First-principles data

| formula | space group | system | theory | remark | result |
|---|---|---|---|---|---|
| La2Ta3NbIr4 | C222 | - | OFR2 | - | electronic DOS in a window of about ±0.4 eV centered on the Fermi energy 0.612 states/eV per atom; E$_{mix}$ (ref. LaTa$_{2}$Ir$_{2}$ and LaNb$_{2}$Ir$_{2}$, both I4/mmm) 0.439 meV/atom |
| LuY$_{2}$Cu | #123 | at the lattice parameters of LaY$_{2}$Cu | GGA-PBEsol | - | ab-plane electron-phonon resistivity at 300 K 47.67 uOhm cm; phonon resistivity ρ$_{ph}$ parallel to c at T = 300 K 140.8 uOhm cm; electron-phonon coupling strength λ 0.550; average distance an electron travels between collisions at 300 K 2.465 nm |
| BaAg$_{2}$F$_{8}$ | #97 | - | SevenNet-l3i5 (machine-learned potential) | - | ΔH$_{f}$ -1.89 eV per atom |
| LaIr$_{3}$Pt$_{2}$ | #191 | - | GGA-PBEsol | - | electronic DOS in a window of about ±0.2 eV centered on the Fermi energy 0.821 states/eV per atom; Hill-averaged shear modulus G$_{H}$ 103.6 GPa; modulus of elasticity (Hill average) 270.7 GPa; elastic stiffness coefficient c$_{11}$ 343.5 GPa; elastic stiffness coefficient c$_{12}$ 176.0 GPa; elastic stiffness coefficient c$_{13}$ 153.9 GPa |
| ordered Ga$_{0.2}$Al$_{0.8}$P | #119 | - | GGA-PBEsol | - | isotropic aggregate V$_{S}$ 4.172 km/s; θ$_{D}$ from elastic constants 505.9 K |
| Ca2CdS3 | Immm | - | GGA-PBEsol | - | ΔH$_{f}$ -1.42 eV per atom |
| Na2BaSnCl6 | R3 | on the lattice of Na2SrSnCl6 | r²SCAN | without LO-TO splitting | highest Γ-point phonon frequency 218 1/cm |
| Fr$_{2}$MoOI$_{5}$ | #107 | - | HSE | not the ground state | cell volume per atom 45.6 Å^3/atom |
| BaCuSn | #194 | - | GGA-PBEsol | - | bulk resistivity at room temperature 35.2 uOhm cm |
| Mg4SSe3 | Pm-3m | -0.5% uniaxial strain along [001] | GGA-PBEsol | - | lowest optical phonon frequency at Γ (imaginary shown as negative) 79.49 1/cm; average ε$_{∞}$ 6.389; static refractive index n(0) averaged over directions 2.528 |
| Sc2InGaN4 | R3m | - | PET-OMat-S (machine-learned potential) | - | cell volume per atom 11.5 Å^3/atom |
| TiNi$_{5}$Sb | #123 | at the lattice parameters of TiPd$_{5}$Sb | SG4 | - | computed band gap E$_{g}$ 0.00 eV |
| HfCoPt$_{2}$ | #123 | - | GGA-PBEsol | doubtful: it relaxed to a cell whose proportions differ from the given one's by over 8% | computed band gap E$_{g}$ 0.00 eV |
| Ba$_{2}$RuInO$_{6}$ | #225 | - | HSE | not the ground state | lowest optical phonon frequency at Γ (imaginary shown as negative) 72.20 1/cm |
| TiCl$_{4}$ (titanic chloride) | #121 | - | r²SCAN+D3(BJ) | - | computed direct band gap 3.732 eV |
| NaNbS$_{3}$ | #148 | - | HSE | - | computed direct band gap 2.224 eV; directionally averaged hole effective mass (harmonic mean) 0.878 m₀; Hill-averaged shear modulus G$_{H}$ 15.42 GPa; modulus of elasticity (Hill average) 40.65 GPa; elastic stiffness coefficient c$_{11}$ 80.89 GPa; elastic stiffness coefficient c$_{12}$ 37.97 GPa |